Computed values

methylated amorphous SiO2 as a model for SiOCH, with 2.8 Si–CH3 nm⁻² and 1.4 OH nm⁻², reaction O-H* + NiCp2 → O-Ni(C5H5)* + CpH (NiCp2 = bis(cyclopentadienyl)nickel), 1.45 nm² cell, gas at 10 Pa | transition-state theory on r²SCAN+rVV10 (remark: this method missed its lab check on sticking probabilities; one patch of a glass that a learned potential made; the slab may have a lower form) | log10 of the net rate per site in s⁻¹ at 150 °C, ignoring competing reactions: -2.9 | log10 of the net rate per site in s⁻¹ at 250 °C, ignoring competing reactions: -2.4 | log10 of the net rate per site in s⁻¹ at 350 °C, ignoring competing reactions: -2.1 | log10 of the net rate per site in s⁻¹ at 450 °C, ignoring competing reactions: -1.8
Ru(0001) (clean surface), reaction [C4H7O]* + HfI4 → I* + [C4H7O]HfI3* at a full inhibitor layer of butanal (bound by butanal → C4H7O* + ½ H2; 3.8 per nm²), 1.57 nm² cell, gas at 10 Pa | transition-state theory on rev-vdW-DF2//r²SCAN+rVV10 (remark: not checked against measurements; from a constrained structure, not a true saddle; the product can fall back, so it assumes a further step that takes 1 s; the top may be a constrained point on the way into the layer; with estimated vibrations) | log10 of the net rate per site in s⁻¹ at 150 °C, ignoring competing reactions: -0.9
OH-terminated amorphous HfO2 (6.7 OH nm⁻²), reaction O-H* + Hf(OiPr)4 → O-Hf(OiPr)3* + iPrOH (Hf(OiPr)4 = tetraisopropoxohafnium) at a full inhibitor layer of aniline (bound by aniline + OH* → C6H6N* + H2O; 4.2 per nm²), 1.19 nm² cell, gas at 10 Pa | transition-state theory on rev-vdW-DF2//r²SCAN+rVV10 (remark: not checked against measurements; a surface atom is drawn up, over an unknown barrier; an unconfirmed saddle; crowded by its periodic images; one patch of a glass that a learned potential made; with estimated vibrations) | log k (base 10, k in s⁻¹) for the surface reaction from the adsorbed state at 250 °C: -3.8
bare TiN(100) surface, reaction Ru(EtCp)(NC4H4) → Ru(EtCp)* + NC4H4* (Ru(EtCp)(NC4H4) = (ethylcyclopentadienyl)(pyrrolyl)ruthenium) at a full inhibitor layer of butanethiol (bound by BuSH → C4H9S* + ½ H2; 5.6 per nm²), 1.78 nm² cell | r²SCAN+rVV10 (remark: not checked against measurements; from a constrained structure, not a true saddle; its electronic state is in doubt; the inhibitors move aside, over an unknown barrier; the reference layer relaxed to a lower form) | reaction barrier from the adsorbed state: 7.00 eV
bare W(110), HfCl4 adsorbed on a full inhibitor layer of benzenethiol (bound by PhSH → C6H5S* + ½ H2; 2.0 per nm²), 1.48 nm² cell, gas at 10 Pa | transition-state theory on r²SCAN+rVV10 (remark: not checked against measurements; with estimated vibrations) | log₁₀ of the equilibrium fractional surface coverage of the undissociated molecule at 250 °C, reactions excluded: -6.8
Cu(111) (clean surface), reaction Hf(NMe2)4 → Hf(NMe2)3* + NMe2* (Hf(NMe2)4 = tetrakis(dimethylamido)hafnium) at a full inhibitor layer of 1,3-diisopropylimidazol-2-ylidene (bound by IiPr → IiPr*; 1.3 per nm²), 1.48 nm² cell | optB88-vdW//r²SCAN+rVV10 (remark: not checked against measurements; an unconfirmed saddle; the inhibitors move aside, over an unknown barrier) | transition-state energy relative to the separated reactants: 1.71 eV | reaction barrier from the adsorbed state: 2.85 eV
Si(100)-(2×1), with one Cl on each dimer atom, methoxo(methyl)bis(methylcyclopentadienyl)hafnium adsorbed, 1.18 nm² cell, gas at 10 Pa | transition-state theory on rev-vdW-DF2//r²SCAN+rVV10 (remark: not checked against measurements) | log₁₀ of the equilibrium fractional surface coverage of the undissociated molecule at 250 °C, reactions excluded: -10.0
bare TiC(100), reaction Ru(EtCp)2 → C14H17Ru* + H* (by C-H scission; Ru(EtCp)2 = bis(ethylcyclopentadienyl)ruthenium) at a full inhibitor layer of butanethiol (bound by BuSH → C4H9S* + H*; 2.5 per nm²), less one molecule per cell,, 1.21 nm² cell | rev-vdW-DF2//r²SCAN+rVV10 (remark: not checked against measurements) | reaction energy with the products still adsorbed, referenced to the separated reactants: 0.06 eV
distorted cubic TaN(100), bare, reaction MoCl5 → MoCl4* + Cl* at a full inhibitor layer of pyridine (bound by pyridine → C5H4N* + ½ H2; 5.2 per nm²), 1.54 nm² cell, gas at 10 Pa | transition-state theory on r²SCAN+rVV10 (remark: not checked against measurements; a product has no bond to the surface, and might desorb; each molecule is taken to wait as the bound ion; from a constrained structure, not a true saddle; its electronic state is in doubt; the adsorbed precursor is ionized, so this holds only at about one per cell; the ideal slab's distortion is peculiar to this cell; the product can fall back, so it assumes a further step that takes 1 s; the reference layer relaxed to a lower form; with estimated vibrations) | log10 of the net rate per site in s⁻¹ at 250 °C, ignoring competing reactions: -13.8 | log10 of the net rate per site in s⁻¹ at 400 °C, ignoring competing reactions: -11.4 | log10 of the net rate per site in s⁻¹ at 550 °C, ignoring competing reactions: -9.8
OH-terminated amorphous Al2O3 (7.2 OH nm⁻²), reaction O-H* + GaCl3 → O-GaCl2* + HCl at a full inhibitor layer of aniline (bound by aniline + OH* → C6H6N* + H2O; 4.5 per nm²), 1.11 nm² cell, gas at 10 Pa | transition-state theory on HSE06-D3(BJ)//r²SCAN+rVV10 (remark: not checked against measurements; from a constrained structure, not a true saddle; one patch of a glass that a learned potential made; the slab has a lower form; the top may be a constrained point on the way into the layer; with estimated vibrations) | log10 of the net rate per site in s⁻¹ at 150 °C, ignoring competing reactions: -13.5 | log10 of the net rate per site in s⁻¹ at 250 °C, ignoring competing reactions: -11.4 | log10 of the net rate per site in s⁻¹ at 350 °C, ignoring competing reactions: -9.9